Simulation summary

In4NP2As (space group R3m, #160), pressure: 2 GPa
functional: r²SCAN
lattice constant a: 4.015 Å
lattice constant c: 39.72 Å
density: 5.482 g/cm³
mean distance to the nearest neighbour: 2.407 Å
shortest distance from In to its first shell of neighbours: 2.161 Å
longest distance from In to its first shell of neighbours: 2.614 Å

CdSrNa2Cl6 (space group Fm-3m, #225)
functional: AK13
calculated band gap: 5.9 eV

Hf2NaN3 (space group P-3m1, #164), (0001)-plane biaxial strain: -0.5%
functional: HSE
remark: without LO-TO splitting
highest zone-center phonon: 664 cm⁻¹

Ag2Ga2S3Te (space group C2), -1.5% biaxial strain in the (010) plane
functional: HSE
calculated band gap: 1.9 eV

RuZr2Si2 (space group Immm, #71), -1% strain applied along the [001] axis
functional: GGA-PBEsol
lowest optical phonon at the zone centre (negative if imaginary): 151.2 cm⁻¹

SnSi2Ge2O9 (space group C2, #5)
functional: HSE
bulk modulus: 108 GPa

SnCa2SeS2 (space group C2, #5)
functional: PET-OMAD-S (machine-learned potential)
bulk modulus: 56 GPa

Zn2Ti (space group P-62m, #189), in the ScZn2 lattice
functional: r²SCAN
remark: doubtful: the average over energy may be far from the value at the Fermi level itself, and can even change the other way
density of states within about 0.2 eV of the Fermi level: 0.634 states/eV per atom

ZnHgCd4Te6 (space group P3m1, #156)
functional: r²SCAN
lowest optical phonon at the zone centre (negative if imaginary): 17.02 cm⁻¹

HfMgNa2Te4 (space group P2/m, #10)
functional: LDA
remark: without LO-TO splitting
highest zone-center phonon: 236 cm⁻¹

half-Heusler GaPtTa
functional: B1WC
calculated smallest direct gap: 1.785 eV

AlSc2N3 (space group P2_1/m, #11)
functional: AK13
remark: doubtful
mean electronic relative permittivity: 7.904
long-wavelength refractive index (mean over directions): 2.811